{"formula": "diamond cubic Si", "case": "defect pair of substitutional C and C at an interstitial site, charge -1, spin 1/2, about C2v symmetry, nucleus: Si with 4 Si at 2.35 to 2.36 Å, 9.24 Å from the atom with the most spin, mean of 4 alike", "xc": "HSE06", "remark": "rough, as it's sensitive to the k-mesh; the isotropic part lacks core polarization", "²⁹Si HFC A_xx (principal value of smallest magnitude) [MHz]": -4.22, "median-magnitude eigenvalue of A(²⁹Si) [MHz]": -4.35, "largest-magnitude principal value of the ²⁹Si hyperfine tensor [MHz]": -4.70}
{"formula": "4H-SiC", "case": "W on the Si site, 4H polytype, charge 0, spin 1, on the quasi-cubic site of Si, about C3v symmetry, nucleus: Si with 4 C at 1.87 to 1.89 Å, 3.13 Å from the atom with the most spin, mean of 6 alike", "xc": "HSE06", "remark": "the isotropic part lacks core polarization", "²⁹Si HFC A_xx (principal value of smallest magnitude) [MHz]": -26.3, "median-magnitude eigenvalue of A(²⁹Si) [MHz]": -26.5, "largest-magnitude principal value of the ²⁹Si hyperfine tensor [MHz]": -31.3}